Simulation summary

HSE06 gives the V(Pt) (q = 0) defect in Co2Pt3Ni (space group P-3) (36-atom cell, from the pure elements) (remark: doubtful: it includes the strain energy of another functional's geometry) a formation energy of 0.68 eV.
HSE06 predicts that Bi substituting for Ti in Hf2TiSiO8 (space group I-4m2) (1 in 4) has a calculated widest gap near the Fermi level of 2.792 eV, a calculated gap between filled and empty levels of 1.728 eV, a net spin moment of the cell of 1 μB and a largest spin moment on one atom of 0.326 μB.
PBEsol+SOC gives the (100) surface of Co2Pt (space group Pnma) (5.1 Å film) a density of states within about 0.2 eV of the Fermi level of 1.162 states/eV per atom, a largest spin moment on one atom of 1.942 μB and a largest orbital moment on one atom, in size of 0.177 μB.
vdW-DF3-opt1 gives a (10-11)-oriented W6Ni7 surface (space group R-3m) (4.0 Å film) a calculated band gap of 0.00 eV.
PET-OMat-S (machine-learned potential) gives the V(Ni) (q = 0) defect in TiRh2Ni (space group P4/mmm) (32-atom cell, from the pure elements) a formation energy of 2.06 eV.
r2SCAN+D3(BJ) gives the Ta(Ga) defect (site 2 of 2) in 3R-GaSe (1 in 14) a substitution energy of 2.60 eV.
r2SCAN predicts that a (110) film of Au8Sb (about 13 Å thick, with Pd for the outermost Au) has a density of states within about 0.2 eV of the Fermi level of 0.346 states/eV per atom.
PBEsol+DMFT gives the Vac(V) (q = 0) defect (next to 6 N) in Nb2VCN2 (space group P3m1) (48-atom cell) a largest lasting moment of a d shell in the paramagnet of 0.720 μB and a largest instantaneous moment of a d shell of 1.830 μB.
r2SCAN predicts that a neutral In vacancy (next to 1 Hg, 2 Se and 3 Te) in In4HgSeTe2 (space group P2/m) (32-atom cell, from the pure elements) has a formation energy of 0.53 eV.
HSE06 predicts that a (11-20)-oriented Hf2ZrTiN4 surface (space group P3m1) (7.7 Å film) has a density of states within about 0.2 eV of the Fermi level of 0.353 states/eV per atom.
HSE06 predicts that YIn6 (space group P4/nbm) has a density of states within about 0.4 eV of the Fermi level of 0.220 states/eV per atom.
WC predicts that Sc3NiC4 (space group Immm) (remark: doubtful: it includes the strain energy of another functional's geometry) has a formation energy of -0.57 eV per atom.